Simulation summary

## clean m-HfO2(001), surface Hf atom (bonded to 4 O, and to N of the adsorbate; 0.8 Å below the adsorbate-free surface's top heavy atom) beside intact adsorbed pyridine, coverage 0.95 per nm²
r²SCAN ΔSCF on r²SCAN+rVV10 geometries results
remark: its lab check passed, but had no case like this; the surface is metastable, as it has a lower form; its calibration, in a metal, may not carry over; a bond of the surface opens; less sure for a transition metal in a compound
Hf 4f7/2 core ionization energy (relative to the vacuum level of the surface with no adsorbate, calibrated using one experimental peak): 22.19 eV